First-principles data

Calculations on a (010)-oriented orthorhombic ZrNb₂CN₂ surface in Immm, No. 71 (4.5 Å thick) with DFT (PBEsol) yield a density of states within about 0.2 eV of the Fermi energy of 0.477 states/eV per atom.
With DFT-LDA, we obtain for a (001)-oriented eta-AuSn₄ surface in Ccce, No. 68 (12.9 Å thick) a density of states within about 0.2 eV of the Fermi energy of 0.492 states/eV per atom.
Calculations on monoclinic HfSnS₃Se in Cm, No. 8 with rev-vdW-DF2 (remark: doubtful) yield a density of states within about 0.2 eV of the Fermi energy of 0.150 states/eV per atom.
Calculations on the (110) surface of L10 CoPt in P4/mmm (9.4 Å film) with DFT (PBEsol) yield a density of states within about 0.2 eV of the Fermi energy of 1.427 states/eV per atom and a largest atomic spin magnetic moment of 2.003 μB.
With DFT (r2SCAN), we obtain for a (110) film of ScVSi4 (about 8 Å thick (on the ordered crystal's own axes), with La for the outermost Sc) (remark: doubtful: the cells may differ in a second way, such as a distortion that only some of them made, so their differences needn't come from the stated change) a density of states within about 0.2 eV of the Fermi energy of 0.407 states/eV per atom, a spin polarisation in the vicinity of the Fermi level of -8.21 % and a largest atomic spin magnetic moment of 1.566 μB.
Calculations on the (112̄0) surface of trigonal platinum diantimonide (PtSb₂) in P3̄m1, No. 164 (3.9 Å thick) with DFT (PBE) yield a density of states within about 0.2 eV of the Fermi energy of 0.344 states/eV per atom.
With DFT (PBE), we obtain for NiFe in C2/m a density of states within about 0.2 eV of the Fermi energy of 0.904 states/eV per atom, a Fermi velocity averaged over the Fermi surface of 2.726 10⁵ m/s, a spin polarisation in the vicinity of the Fermi level of -59.73 % and a largest atomic spin magnetic moment of 2.520 μB. Measurements on Fe0.5Ni0.5 (alloy, Fm-3m) find an ordered moment of 2.54 μB (single crystal, for Fe, 300 K, disordered, neutron scattering).
Calculations on a (111)-oriented cubic IrAl₃ surface in Pm3̄m, No. 221 (13.3 Å thick) with DFT (r2SCAN) (remark: doubtful: the k-mesh, or the interpolation on it, may be too coarse) yield a density of states within about 0.2 eV of the Fermi energy of 0.273 states/eV per atom.
Calculations on a (001)-oriented delta′-dititanium nitride surface in I4₁/amd, No. 141 (6.6 Å thick) with DFT (PBE) yield a density of states within about 0.2 eV of the Fermi energy of 0.734 states/eV per atom.
With DFT (PBEsol), we obtain for a (112̄0)-oriented rhombohedral TiMoC₂ surface in R3̄m, No. 166 (4.5 Å thick) a density of states within about 0.2 eV of the Fermi energy of 0.415 states/eV per atom.
With DFT (PBEsol), we obtain for the (11-20) surface of AlB2-type TiB2 in P6/mmm (6.0 Å film) a density of states within about 0.2 eV of the Fermi energy of 0.453 states/eV per atom.
Calculations on the (11-20) surface of ZrTiVN3 in P3m1 (6.1 Å film) with DFT (PBE) yield a density of states within about 0.2 eV of the Fermi energy of 0.510 states/eV per atom.
With PBE+D3(BJ), we obtain for the (112̄0) surface of rhombohedral cadmium tin phosphide (CdSnP₂) in R3m, No. 160 (6.3 Å thick) (remark: doubtful) a density of states within about 0.2 eV of the Fermi energy of 0.184 states/eV per atom.
With PW91, we obtain for a (101̄0)-oriented hexagonal LiAg surface in P6₃/mmc, No. 194 (12.7 Å thick) a density of states within about 0.2 eV of the Fermi energy of 0.348 states/eV per atom.
Calculations on a (110)-oriented tetragonal WNi surface in P4/mmm, No. 123 (9.3 Å thick) with AM05 yield a density of states within about 0.2 eV of the Fermi energy of 0.936 states/eV per atom.
Calculations on fcc tin with DFT (r2SCAN) yield a density of states within about 0.2 eV of the Fermi energy of 0.506 states/eV per atom and a Fermi velocity averaged over the Fermi surface of 15.75 10⁵ m/s.
With DFT-LDA, we obtain for a (001)-oriented cubic AuBe surface in P2₁3, No. 198 (11.6 Å thick) a density of states within about 0.2 eV of the Fermi energy of 0.222 states/eV per atom.
Calculations on a (110)-oriented orthorhombic ZrTiGe₂Si₂ surface in F222, No. 22 (4.4 Å thick) with DFT (r2SCAN) yield a density of states within about 0.2 eV of the Fermi energy of 0.428 states/eV per atom.
With optB86b-vdW, we obtain for orthorhombic PtAuSn₈ in C222, No. 21 a density of states within about 0.2 eV of the Fermi energy of 0.391 states/eV per atom.
With DFT (r2SCAN), we obtain for a (0001) slab of lithium (Li) (approx. thickness 10 Å, Ag instead of the outermost Li) a density of states within about 0.2 eV of the Fermi energy of 0.350 states/eV per atom.
With DFT (PBEsol), we obtain for a (010)-oriented orthorhombic IrPtGe₂ surface in Pmc2₁, No. 26 (6.3 Å thick) a density of states within about 0.2 eV of the Fermi energy of 0.403 states/eV per atom.
Calculations on orthorhombic FeNiB₂ in Amm2, No. 38 with BLYP yield a density of states within about 0.2 eV of the Fermi energy of 0.442 states/eV per atom, a Fermi velocity averaged over the Fermi surface of 2.969 10⁵ m/s, a spin polarisation in the vicinity of the Fermi level of 7.24 % and a largest atomic spin magnetic moment of 0.822 μB.
Calculations on the (001) surface of Zr2Ag in I4/mmm (6.1 Å film) with DFT (PBE) yield a density of states within about 0.2 eV of the Fermi energy of 1.935 states/eV per atom.
Calculations on a (010)-oriented orthorhombic NbW surface in Cmmm, No. 65 (6.7 Å thick) with DFT (r2SCAN) yield a density of states within about 0.2 eV of the Fermi energy of 0.893 states/eV per atom.
With DFT-LDA, we obtain for γ-TiCu in P4/nmm a density of states within about 0.2 eV of the Fermi energy of 0.600 states/eV per atom and a Fermi velocity averaged over the Fermi surface of 3.856 10⁵ m/s.
With r2SCAN+D4, we obtain for a (101̄0)-oriented trigonal ordered In₀.₅Al₀.₅As surface in P3̄m1, No. 164 (13.3 Å thick) a density of states within about 0.2 eV of the Fermi energy of 0.397 states/eV per atom.
With DFT-LDA, we obtain for orthorhombic TiMo in Cmmm, No. 65 a density of states within about 0.2 eV of the Fermi energy of 1.222 states/eV per atom and a Fermi velocity averaged over the Fermi surface of 4.404 10⁵ m/s.
Calculations on a (001)-oriented monoclinic Ni₃Ga₄ surface in C2/m, No. 12 (13.9 Å thick) with DFT (PBE) yield a density of states within about 0.2 eV of the Fermi energy of 0.502 states/eV per atom.
Calculations on AuCu3-type ScIn₃ with WC yield a density of states within about 0.2 eV of the Fermi energy of 0.486 states/eV per atom.
With DFT (PBE), we obtain for a (100)-oriented monoclinic ordered Ga₀.₂₅Al₀.₇₅ surface in P2₁/m, No. 11 (13.3 Å thick) a density of states within about 0.2 eV of the Fermi energy of 0.416 states/eV per atom.
Calculations on a (111) film of Rh (about 11 Å thick) with DFT-LDA yield a density of states within about 0.2 eV of the Fermi energy of 1.529 states/eV per atom.
Calculations on a (110)-oriented tetragonal WGeSi surface in I4mm, No. 107 (6.9 Å thick) with DFT (PBEsol) yield a density of states within about 0.2 eV of the Fermi energy of 0.624 states/eV per atom.